First-principles data

[r2SCAN+rVV10] V3S2 (I4/mmm): electronic density of states near the Fermi level (within about 0.2 eV) = 0.633 states/eV per atom
[r2SCAN+rVV10] Sc2CH2 (P-3m1), -0.5% biaxial strain parallel to (0001): electronic density of states near the Fermi level (within about 0.2 eV) = 0.113 states/eV per atom, strain-induced change in total energy = 0.499 meV/atom, mean in-plane normal stress in the tension-positive convention = -1.518 GPa
[SCAN+rVV10] Ga3AlNSb3 (Pmm2): electronic density of states near the Fermi level (within about 0.2 eV) = 0.169 states/eV per atom
[r2SCAN+rVV10] CaAu2AgZn2 (P-3m1): electronic density of states near the Fermi level (within about 0.2 eV) = 0.330 states/eV per atom
[SCAN] MgRh3B (Amm2): electronic density of states near the Fermi level (within about 0.2 eV) = 0.668 states/eV per atom
[hybrid DFT (HSE06)] MnAu2 (I4/mmm), in the TiAu2 lattice: electronic density of states near the Fermi level (within about 0.2 eV) = 0.304 states/eV per atom, spin polarization P close to the Fermi level = -22.90 %, largest single-site spin moment (m_max) = 4.412 μ_B; vs experiment: unstrained MnAu2 (CaC2 type, I4/mmm): ordered moment 3 μB (for Mn)
[WC] Y3SiC (Pm-3m): electronic density of states near the Fermi level (within about 0.2 eV) = 0.410 states/eV per atom
[r2SCAN+SOC] LaPtZn (P-6m2): electronic density of states near the Fermi level (within about 0.2 eV) = 0.637 states/eV per atom